Computed values

compound  symmetry  theory  atomic volume [Å³ per atom]
monoclinic In2Ga2AlAs4P  Cm, monoclinic  MACE-MPA-0+D3(BJ) (machine-learned potential)  24.5